Q: What does DFT (r2SCAN) give for MnRh12Pt3 (P4/mmm)?
A: The magnetic moment per atom is 0.08 μ_B/atom.

Task: estimate the r²SCAN+rVV10 result for lanthanum iridium iodide (La7IrI12) (R-3).
Answer: magnetic moment per atom 0.00 μ_B/atom